DFT results

HfO2 in Pca21, In on Hf's site, charge -2, spin 1/2, about C1 symmetry, nucleus: Hf with 7 O at 2.03 to 2.29 Å, 3.67 Å from the atom with the most spin | DD-PBE0 on HSE06 geometries (remark: this charge is never the stable one; the electron may be partly the host's own; the isotropic part lacks core polarization) | isotropic hyperfine coupling constant of ¹⁷⁷Hf: 7.34 MHz | axial part (A∥ − A_iso)/2 of the ¹⁷⁷Hf hyperfine tensor: -0.34 MHz